Simulation summary

- CuAl$_2$ (copper dialuminide) (No. 140), free-standing (110) slab, 0.99 nm thick,, 9 atomic planes, both surfaces truncated at the Al plane 1.35 Å above the next Al plane, ordered array of 4.9 F adatoms per nm² on the upper surface, current in the [001] direction at 300 K: RPBE on rescaled r2SCAN geometries (remark: not checked against measurements) conductance per unit width in the ballistic limit 7.33 G₀/nm, Sharvin conductance per unit area 0.563 ×10¹⁵ S/m², specific ballistic conductance (G/A) divided by its bulk value 0.499, conductivity normalised by its bulk value at the same constant τ 0.281, ballistic conductance normalized to the clean-film value in the same crystallographic direction 0.625
- monoclinic (P21/c) HfO2 with Y on 6.25% of the cation sites, Si on 3.12% of the cation sites and compensating vacancies on 1.56% of the O sites, stress-free, one quasi-random Hf29Y2SiO63 cell: r2SCAN one third of the trace of the static dielectric tensor at fixed strain 17.5, lowest principal static κ at fixed strain 15.0, intermediate principal value of the clamped static dielectric tensor 17.5, largest eigenvalue of the static dielectric tensor at fixed strain 20.0